Simulation summary

Cu4KRb3O4 (Imm2) by DFT-r2SCAN (remark: doubtful) => hole mass (harmonic mean over directions) 0.758 m_e
Cu2GeCl6 (R-3) by rVV10 => bulk modulus 22 GPa
Hf2Ge (I4/mcm), under biaxial strain of -3% in the (001) plane by DFT-HSE06 => density of states within about 0.2 eV of the Fermi level 0.310 states/eV per atom, energy relative to the unstrained cell 29.56 meV/atom, mean in-plane stress, positive in tension -9.010 GPa
Sr2Ba2AsSbBr2 (P2/m) by DFT-PBEsol => electron effective mass 0.39 m_e
VMg3O4 (P2/c), under biaxial strain of -2.4% in the (100) plane by mTASK => magnetic moment 0.0 μB/atom
In2Al4P3As3 (P3m1), +1% biaxial strain in the (0001) plane by DFT-HSE06 => volume 24 Å³/atom
Al3Ga2In2N7 (R3m) by PET-OMat-S (machine-learned potential) => formation energy -0.7 eV/atom
Rh3Ir (I4/mmm) by DFT-r2SCAN => resistivity from phonons at 300 K (in the basal plane) 6.058 μΩ cm, resistivity from phonons at 300 K (along c) 6.703 μΩ cm, electron-phonon coupling constant λ 0.405, electrons' mean free path at 300 K 7.139 nm
Pd4Zr3As4 (I-42m) by DFT-PBEsol => formation energy -0.7 eV/atom
Ag2AlGaSe2Te2 (C2) by DFT-PBEsol => volume 27 Å³/atom
AlZn2MgCa (I-4m2), under biaxial strain of -0.75% in the (001) plane by DFT-r2SCAN (remark: without LO-TO splitting) => highest zone-center phonon 278 cm-1
GaAgZr (P6_3/mmc) by DFT-HSE06 => calculated band gap 0.0 eV